Computed values

- Mg₇Sn (space group I4/mmm, no. 139), In-for-Sn substitution, on 1 of 9 sublattice sites: DFT (LDA) (remark: doubtful: it includes the strain energy of another functional's geometry) substitution energy 0.2 eV